{"formula": "Bi2Sb2Se3Te3", "sg": "Cm", "xc": "r²SCAN+rVV10", "remark": "doubtful: it includes the strain energy of another functional's geometry", "heat of formation [eV atom⁻¹]": -0.26}
{"formula": "WRuN", "sg": "P4/nmm", "case": "(100) surface, 7.1 Å film", "xc": "vdW-DF-C09", "calculated Eg [eV]": 0.00}
{"formula": "gold(I) bromide", "sg": "P42/ncm", "case": "ultrathin sheet, 4 ML", "xc": "PBE0@PBE", "calculated min. direct gap [eV]": 3.236}
{"formula": "In3Al2BP3Sb3", "sg": "P31m", "xc": "DFT (PBEsol)", "cell volume per atom [Å³ per atom]": 25.1}